DFT results

diamond cubic Si (Fd-3m), vacancy of Si next to interstitial H, net spin 1 μB at charge 0 and 2 μB at charge -1 | DFT-r2SCAN (remark: the spin is unsure; the carrier changes its orbital on the way; such barriers missed their lab check, and real ones can be far lower) | non-radiative electron-capture barrier by Marcus theory, starting from charge state 0: 0.00 eV | E$_b$ (Marcus), hole capture, q = -1: 0.19 eV
monoclinic HfO$_2$ (P2$_1$/c, #14), copper incorporated on the hafnium sublattice, net spin 2 μB at charge -1 and 1 μB at charge -2, in a metastable form at charge -1 | DD-r2SCAN (remark: such barriers missed their lab check, and real ones can be far lower) | non-radiative electron-capture barrier by Marcus theory, starting from charge state -1: 2.12 eV
alpha-Al$_2$O$_3$, native oxygen interstitial, net spin 2 μB at charge +2 and 1 μB at charge +1 | DFT-HSE06 (remark: the same atoms are lower as another defect; the spin is unsure; from an extrapolated curve; such barriers missed their lab check, and real ones can be far lower) | E$_b$ (Marcus), hole capture, q = +1: 0.28 eV
4H-SiC (P63mc), interstitial Ti, net spin 3 μB at charge +1 and 2 μB at charge 0 | DFT-r2SCAN (remark: the spin is unsure; such barriers missed their lab check, and real ones can be far lower) | non-radiative electron-capture barrier by Marcus theory, starting from charge state +1: 0.00 eV